Simulation summary

* P42/nmc Hf0.5Zr0.5O2 containing 12.5 cation% La, 6.25 cation% Ce and compensating vacancies on 3.12% of O sites, relaxed lattice parameters and positions (zero stress), one Hf13Zr13La4Ce2O62 SQS, no configurational averaging: hybrid DFT (HSE06) (remark: not checked against measurements; the tetragonal cell is distorted, and is tetragonal only on average) calculated band gap Eg (counting any defect levels) 3.7 eV
* polar orthorhombic (Pca21) HfO2 with Sr on 3.12% of the cation sites and compensating vacancies on 1.56% of the O sites, (111) film at +2% biaxial strain, one quasi-random Hf31SrO63 cell, uniform polarization reversal through the tetragonal structure: HSE06 on r2SCAN+rVV10 geometries (remark: the tetragonal structure is no minimum here, so the path may pass by others) calculated band gap Eg (at the transition state) 5.7 eV
* P42/nmc tetragonal ZrO2:N (3.12% of anion sites) with charge-compensating V_O (1.56% of O sites), fully relaxed Zr32O61N2 supercell: HSE06 on r2SCAN+rVV10 geometries (remark: not checked against measurements) calculated band gap Eg (counting any defect levels) 5.0 eV
* gadolinium-doped tetragonal ZrO2 (space group P42/nmc) with Gd on 12.5% of its cation sites and compensating vacancies on 3.12% of its O sites, in-plane lattice fixed to the polar phase's (111) plane at +2% biaxial strain, most stable orientation of this phase, one Zr28Gd4O62 special quasirandom structure: HSE06 on r2SCAN+rVV10 geometries (remark: not checked against measurements; the tetragonal cell is distorted, and is tetragonal only on average; 4f levels left out) calculated band gap Eg (counting any defect levels) 5.5 eV
* perovskite SrTiO3 with 1 Ba for Sr in 4 formula units, (001) film at +2% biaxial strain, space group Pmm2: DD-PBE0 on r2SCAN+rVV10 geometries (remark: not checked against measurements; functionals give different space groups; for one orientation of the dopants) calculated band gap Eg 3.7 eV
* h-BN-like AlN with 16.7% Gd substitution on the cation sublattice, layers constrained to be planar, lattice-matched in plane to wurtzite (0001), biaxially strained by +3%, one SQS supercell (Al40Gd8N48): HSE06 on r2SCAN+rVV10 geometries (remark: this method missed its lab check; 4f levels left out) calculated band gap Eg (counting any defect levels) 2.9 eV
* brookite TiO2, stress-free, space group Pbca: HSE06 on r2SCAN+rVV10 geometries (remark: not checked against measurements; the brookite cell's phonons weren't tested) calculated band gap Eg 3.9 eV
* aluminum- and gadolinium-doped HfO2 in the nonpolar Pbcn o-phase (3.12% and 3.12% of cation sites, respectively) with a compensating oxygen deficiency of 1.56% of the O sites, relaxed lattice parameters and positions (zero stress), one Hf30AlGdO63 SQS, no configurational averaging: HSE06 on r2SCAN+rVV10 geometries (remark: not checked against measurements; 4f levels left out) calculated band gap Eg (counting any defect levels) 5.8 eV
* Pca2₁ Hf0.5Zr0.5O2 with Ca on 6.25% and W on 6.25% of the cation sites, zero stress, one Hf14Zr14Ca2W2O64 SQS supercell, coherent switching, oxygen moving across the cation planes, Pbcm pathway: HSE06 on r2SCAN+rVV10 geometries calculated band gap Eg (at the transition state) 3.8 eV
* Al-substituted Pbca ZrO2 (antipolar orthorhombic), Al/(all cations) = 12.5%, compensating O vacancy site fraction = 3.12%, relaxed lattice parameters and positions (zero stress), one Zr28Al4O62 SQS, no configurational averaging: HSE06 on r2SCAN+rVV10 geometries (remark: not checked against measurements) calculated band gap Eg (counting any defect levels) 5.1 eV
* perovskite SrTiO3 with 1 Zr for Ti in 4 formula units, (001) film at -1% biaxial strain, space group P1: DD-PBE0 on r2SCAN+rVV10 geometries (remark: not checked against measurements; for one orientation of the dopants) calculated band gap Eg 3.7 eV
* 4-monolayer-thick WS2 film stacked AbA/BcB/CbC/BaB from bottom to top, stacking notation starts at the bottom, capitals mark anions: HSE06 on r2SCAN+rVV10 geometries (remark: not checked against measurements) calculated band gap Eg 1.7 eV
* tetragonal (P42/nmc) Hf0.5Zr0.5O2 with Er on 18.8% of the cation sites and compensating vacancies on 4.69% of the O sites, stress-free, one quasi-random Hf13Zr13Er6O61 cell: hybrid DFT (HSE06) (remark: not checked against measurements; the tetragonal cell is distorted, and is tetragonal only on average; nearer to cubic than to tetragonal; 4f levels left out) calculated band gap Eg (counting any defect levels) 5.6 eV
* HfO2 with the monoclinic P21/c structure, Al acceptors on 12.5% of the cation sublattice, O-site vacancies (3.12%) providing charge compensation, in-plane lattice fixed to the polar phase's (001) plane at 0% biaxial strain, most stable orientation of this phase, one Hf28Al4O62 special quasirandom structure: HSE06 on r2SCAN+rVV10 geometries (remark: not checked against measurements) calculated band gap Eg (counting any defect levels) 5.5 eV
* ZrO2 (polar orthorhombic Pca2₁) doped with Mg on 3.12% of the cation sublattice and charge-balanced by vacancies on 1.56% of O sites, (001) film, εxx = εyy = -3%, single SQS cell (Zr31MgO63): DFT-PBEsol (remark: not checked against measurements) calculated band gap Eg (counting any defect levels) 3.6 eV
* perovskite-type NaTaO3, (001) film, -2% biaxial epitaxial strain, Pnma: r2SCAN+rVV10 (remark: not checked against measurements) calculated band gap Eg 3.3 eV
* non-polar orthorhombic (Pbcn) HfO2 with La on 6.25% of the cation sites and W on 3.12% of the cation sites, stress-free, one quasi-random Hf29La2WO64 cell: DFT-PBEsol (remark: not checked against measurements) calculated band gap Eg (counting any defect levels) 3.0 eV
* antipolar orthorhombic (Pbca) ZrO2 with Gd on 6.25% of the cation sites and compensating vacancies on 1.56% of the O sites, clamped to the polar phase's (001) plane at +3% biaxial strain, in its own lowest orientation, one quasi-random Zr30Gd2O63 cell: HSE06 on r2SCAN+rVV10 geometries (remark: not checked against measurements; 4f levels left out) calculated band gap Eg (counting any defect levels) 5.0 eV
* gallium-doped tetragonal Hf0.5Zr0.5O2 (space group P42/nmc) with Ga on 6.25% of its cation sites and compensating vacancies on 1.56% of its O sites, in-plane lattice fixed to the polar phase's (111) plane at 0% biaxial strain, most stable orientation of this phase, one Hf15Zr15Ga2O63 special quasirandom structure: DFT-PBEsol (remark: not checked against measurements; the tetragonal cell is distorted, and is tetragonal only on average) calculated band gap Eg (counting any defect levels) 4.1 eV
* B3 (zinc blende) Al0.75Sc0.25N substitutionally doped with 4.17 cation% Zn and 4.17 anion% O, relaxed lattice parameters and positions (zero stress), one Al34Sc12Zn2N46O2 SQS, no configurational averaging: HSE06 on r2SCAN+rVV10 geometries (remark: this method missed its lab check) calculated band gap Eg (counting any defect levels) 3.9 eV
* rutile TiO2 supercell (8 formula units) with 1 Zr substituting for Ti, unstressed C2/m structure: DD-PBE0 on r2SCAN+rVV10 geometries (remark: not checked against measurements) calculated band gap Eg 3.2 eV
* La-substituted wurtzite GaN (8.33% cation-site substitution), relaxed lattice parameters and positions (zero stress), one Ga44La4N48 SQS, no configurational averaging: hybrid DFT (HSE06) (remark: this method missed its lab check) calculated band gap Eg (counting any defect levels) 2.8 eV
* anatase TiO2 with 1 La for Ti and 1 F for O in 16 formula units, lowest arrangement found, stress-free, space group Pm: DFT-PBEsol (remark: not checked against measurements) calculated band gap Eg 2.0 eV
* ZrO2 with the antipolar Pbca structure, lattice-matched to the polar phase's (111) plane under -2% biaxial strain, in its own preferred orientation by energy: DFT-PBEsol (remark: not checked against measurements) calculated band gap Eg 3.8 eV